Simulation summary

Crystal, Symmetry, Case, Theory, Remark, Result
CaMn2C2, Fddd, spin-paired calculation, optB88-vdW, doubtful: it includes the strain energy of another functional's geometry, energy relative to the ferromagnetic start 40.19 meV per Mn atom
AuPb, P6_3/mmc, -, HISS+SOC, -, computed band gap 0.00 eV
Co5Ni3Pt2, Amm2, -, EAM (force field), -, volume 11.5 Å³ per atom
C32H16O6, P2_1/c, pressure: 3 GPa, HSE06+D3(BJ), doubtful: the cell isn't fully relaxed, computed band gap 1.48 eV